Calculated properties

| crystal | case | method | remark | result |
|---|---|---|---|---|
| cubic diamond (carbon) | Be-Si pair (Be_{C}–Si_{C}), charge -1, spin 1/2, about C3v symmetry, nucleus: C with 4 C at 1.53 to 1.55 Å, 4.95 Å from the atom with the most spin, mean of 3 alike | r2SCAN on HSE06 geometries | in a test radical the isotropic part was over 25% off the all-electron value | isotropic ¹³C hyperfine coupling a 20.3 MHz; axial ¹³C hyperfine coupling b (A∥ = a + 2b) 2.03 MHz |
| 4H-silicon carbide | B-Ga pair (B_{Si}–Ga_{Si}), 4H polytype, charge -1, spin 1/2, on the hexagonal site of Si and the hexagonal site of Si, about C1 symmetry, nucleus: C with 1 B at 1.82 Å and 3 Si at 1.88 to 1.89 Å, 2.72 Å from the atom with the most spin | HSE06 | - | isotropic ¹³C hyperfine coupling a 43.9 MHz; axial ¹³C hyperfine coupling b (A∥ = a + 2b) 11.5 MHz; net spin on the atom (in its Voronoi cell) 0.112 electrons; net s spin on the atom (in its PAW sphere) 0.008 electrons; net p spin on the atom (in its PAW sphere) 0.065 electrons |